Task: estimate the B2GP-PLYP-D3(BJ)//ωB97X-D3(BJ) result for the gas-phase dissociative ionization e⁻ + S(OH)(OtBu) → S(OtBu)⁺ (as loosely held pieces) + OH + 2 e⁻ (remark: not checked against measurements).
Answer: 0 K thermochemical limit for the reaction 10.77 eV

Task: estimate the CCSD(T)//ωB97X-D3(BJ) result for electron ionization of gaseous RhCl(CO)$_3$ with neutral loss of RhCl(CO)$_2$ to leave CO⁺ and 2 free electrons (remark: not checked against measurements).
Answer: 0 K thermochemical limit for the reaction 15.33 eV

Q: What does B2GP-PLYP-D3(BJ)//ωB97X-D3(BJ) give for the gas-phase dissociative ionization e⁻ + SiCl3(iPr-amd) → SiCl3 + iPr-amd⁺ (rearranged) + 2 e⁻ (iPr-amd: N,N'-diisopropylacetamidinato) (remark: not checked against measurements)?
A: The 0 K thermochemical limit for the reaction is 9.77 eV.

Task: estimate the ωB97M-V//ωB97X-D3(BJ) result for the gas-phase dissociative electron attachment e⁻ + BCpMe2 → BCpMe⁻ + CH3 (remark: not checked against measurements).
Answer: 0 K thermochemical limit for the reaction 2.97 eV

Task: estimate the CCSD(T)//ωB97X-D3(BJ) result for the gas-phase ion-pair formation e⁻ + GaCl3(NCMe) → GaCl2(NCMe)⁺ + Cl⁻ + e⁻ (NCMe: acetonitrile) (remark: not checked against measurements).
Answer: 0 K thermochemical limit for the reaction 7.26 eV

Task: estimate the B2GP-PLYP-D3(BJ)//ωB97X-D3(BJ) result for the gas-phase dissociative electron attachment e⁻ + Mg(iPr)2 → Mg(iPr)⁻ + iPr (remark: not checked against measurements).
Answer: 0 K thermochemical limit for the reaction 1.18 eV

Q: What does CCSD(T)//ωB97X-D3(BJ) give for the gas-phase dissociative electron attachment e⁻ + As(NMe2)3 → As(NMe2)2 + NMe2⁻ (remark: not checked against measurements)?
A: The 0 K thermochemical limit for the reaction is 2.03 eV.

Q: What does r²SCAN-D4//ωB97X-D3(BJ) give for the gas-phase ion-pair formation e⁻ + La(NH2)(OiPr)2 → La(NH2)(OiPr)⁺ + OiPr⁻ + e⁻ (remark: not checked against measurements)?
A: The 0 K thermochemical limit for the reaction is 7.56 eV.

Q: What does r²SCAN-D4//ωB97X-D3(BJ) give for the gas-phase dissociative ionization e⁻ + NbCl4(NEtMe) → NbCl3(NEtMe)⁺ + Cl + 2 e⁻ (remark: not checked against measurements)?
A: The 0 K thermochemical limit for the reaction is 9.99 eV.

Q: What does CCSD(T)//ωB97X-D3(BJ) give for the gas-phase dissociative electron attachment e⁻ + Rh(CO)(NH3) → Rh(NH3)⁻ (as loosely held pieces) + CO (remark: not checked against measurements)?
A: The 0 K thermochemical limit for the reaction is 2.22 eV.

Task: estimate the r²SCAN-D4//ωB97X-D3(BJ) result for the gas-phase ion-pair formation e⁻ + Mo(NtBu)2(NMe2) → Mo(NtBu)2⁻ + NMe2⁺ (rearranged) + e⁻ (remark: not checked against measurements).
Answer: 0 K thermochemical limit for the reaction 8.23 eV

Task: estimate the r²SCAN-D4//ωB97X-D3(BJ) result for the gas-phase dissociative electron attachment e⁻ + NbCl4(NEtMe) → NbCl3(NEtMe)⁻ + Cl (remark: not checked against measurements).
Answer: 0 K thermochemical limit for the reaction 1.75 eV

Task: estimate the ωB97M-V//ωB97X-D3(BJ) result for the gas-phase dissociative electron attachment e⁻ + BMe2(tBu) → BMe2 + tBu⁻ (remark: not checked against measurements).
Answer: 0 K thermochemical limit for the reaction 4.16 eV

Task: estimate the PBE0-D3(BJ)//ωB97X-D3(BJ) result for the gas-phase dissociative ionization e⁻ + Hf(NMe2)3(NSi2H6) → Hf(NMe2)3 + NSi2H6⁺ (rearranged) + 2 e⁻ (remark: not checked against measurements).
Answer: 0 K thermochemical limit for the reaction 10.87 eV

Task: estimate the ωB97M-V//ωB97X-D3(BJ) result for the gas-phase dissociative electron attachment e⁻ + Nb(iPr)Cl4 → NbCl4 + iPr⁻ (remark: not checked against measurements).
Answer: 0 K thermochemical limit for the reaction 1.62 eV

Q: What does CCSD(T)//ωB97X-D3(BJ) give for the gas-phase dissociative electron attachment e⁻ + Ge(OEt)2 → Ge(OEt)⁻ + OEt (remark: not checked against measurements; a structure keeps a stray imaginary mode)?
A: The 0 K thermochemical limit for the reaction is 3.36 eV.

Q: What does CCSD(T)//ωB97X-D3(BJ) give for the gas-phase dissociative electron attachment e⁻ + SbH(tBu)2 → SbH(tBu) + tBu⁻ (remark: not checked against measurements)?
A: The 0 K thermochemical limit for the reaction is 2.09 eV.

Task: estimate the CCSD(T)//ωB97X-D3(BJ) result for the polar dissociation of an isolated WCl$_4$(NH$_2$) molecule to WCl$_4$⁺ and NH$_2$⁻ by electron impact (remark: not checked against measurements).
Answer: 0 K thermochemical limit for the reaction 10.56 eV

Q: What does r²SCAN-D4//ωB97X-D3(BJ) give for the gas-phase dissociative electron attachment e⁻ + MgCp(SiMe3) → Mg(SiMe3)⁻ + Cp (remark: not checked against measurements)?
A: The 0 K thermochemical limit for the reaction is 2.67 eV.

Q: What does B2GP-PLYP-D3(BJ)//ωB97X-D3(BJ) give for the gas-phase dissociative electron attachment e⁻ + BMe3(NHMe2) → BMe2(NHMe2) + CH3⁻ (remark: not checked against measurements)?
A: The 0 K thermochemical limit for the reaction is 4.05 eV.

Q: What does CCSD(T)//ωB97X-D3(BJ) give for the gas-phase dissociative electron attachment e⁻ + YCl3(SMe2) → YCl2(SMe2) + Cl⁻ (remark: not checked against measurements)?
A: The 0 K thermochemical limit for the reaction is 2.21 eV.

Q: What does B2GP-PLYP-D3(BJ)//ωB97X-D3(BJ) give for the gas-phase dissociative ionization e⁻ + Mo(CO)5(SMe2) → Mo(CO)4(SMe2) + CO⁺ + 2 e⁻ (remark: not checked against measurements)?
A: The 0 K thermochemical limit for the reaction is 15.66 eV.

Task: estimate the r²SCAN-D4//ωB97X-D3(BJ) result for the hmds⁺ (rearranged) + PH$_2$ + 2 e⁻ dissociative-ionization channel of e⁻ + PH$_2$(hmds) in the gas phase (hmds: bis(trimethylsilyl)amido) (remark: not checked against measurements).
Answer: 0 K thermochemical limit for the reaction 8.83 eV

Task: estimate the ωB97M-V//ωB97X-D3(BJ) result for the gas-phase dissociative electron attachment e⁻ + LaCl2(OEt) → LaCl(OEt)⁻ + Cl (remark: not checked against measurements).
Answer: 0 K thermochemical limit for the reaction 4.48 eV